DFT results

Crystal  Symmetry  System  Functional  Remark  Electron affinity [eV]
tetragonal cerium niobate  -  (001) surface, 11.2 Å thick layer  TASK  -  2.72
tin(II) monofluorophosphate  P2₁/c  nanosheet, 1-layer  rVV10  -  3.29
TlPbRbBr₆  P312  (11-20) surface, 7.5 Å thick layer  PBEsol+D3(BJ)  -  4.80
SnGe₂Si₂  C2/m  (001) surface, 11.0 Å film with H-terminated surfaces  HSE06  -  3.42
Sn₃GeS₄Se₄  Pm  nanosheet, 2-layer  r2SCAN+rVV10  -  5.42
ScSiSe₃  -  thallium on the silicon site in a sheet, 1 out of 8  HSE06  -  5.16
SbTeCl  P3m1  nanosheet, 3-layer  PBEsol+D3(BJ)  doubtful: the smearing may have much effect on the result  6.48
ZrLu₂O₅  -  slab model of the (001) surface, thickness: approx. 11 Å, indexing: ordered cell, substitution: La for outermost Lu  PBEsol  -  0.82
SnMg₃SrN₄  Cm  (010) surface, 6.9 Å thick layer  r2SCAN+rVV10  -  3.64
PdLi₂Br₆  P-31m  nanosheet, 4-layer  vdW-DF2  -  6.50
CdRb₂O₂  Pbcn  (001) surface, 9.4 Å thick layer  SG4  -  1.73
Ag2Cr2SiS6  C2/m  (010) surface, 10.2 Å film  HSE12  not the ground state  4.06
CdClI  P2₁/m  nanosheet, 3-layer  PBEsol+D3  -  3.91
Cd₃Mg₂Se₃Te₂  R3m  (11-20) surface, 8.8 Å thick layer  TM  -  3.84
ZrSSe  Pmn21  sheet, 2 layers  rVV10  doubtful  5.31
magnesium sulfide  P4₂/mnm  (101) surface, 10.5 Å thick layer  PBEsol  -  3.25
IrBaCsH₆  F-43m  (110) surface, 11.7 Å thick layer  HSE06  -  1.06
AuInTe2  I-42m  (001) surface, 6.9 Å film  optPBE-vdW  -  4.35
AlBiO₃  Pcca  (001) surface, 9.8 Å thick layer  WC  -  3.41
Cd₂MgSTe₂  Cm  (010) surface, 8.8 Å thick layer  HISS+SOC  -  3.43
NiLaO₆I  P312  (11-20) surface, 7.8 Å thick layer  r2SCAN  -  5.12
TiSnS3Se  -  sheet  HSE06  doubtful  5.30
ZnHg₂Cd₂Te₅  I-4m2  (100) surface, 4.5 Å thick layer  HSE06  -  3.36
ScLuY₂O₆  P2₁/c  (010) surface, 10.9 Å thick layer  r2SCAN  -  1.84
β-nickel(II) pyrophosphate  -  (110) surface, 14.9 Å thick layer  HSE06  not the ground state  3.78
PbIn₂F₄  I4/mmm  nanosheet, 4-layer  vdW-DF3-opt1  -  3.59
silicon phosphide  R-3m  nanosheet, 3-layer  HISS  -  4.01
MgK₂GeS₄  I-42m  (100) surface, 7.6 Å thick layer  PBEsol  -  3.21
CsLiTlBi  R3m  (11-20) surface, 4.9 Å film  PBEsol  -  2.49
zirconium nitride chloride  -  nanosheet  r2SCAN+rVV10  -  4.50
K5AuCl4  C2/m  (010) surface, 8.9 Å film  PBEsol  -  1.54
AgBS₂  P2₁  (100) surface, 13.0 Å thick layer  LDA  -  4.49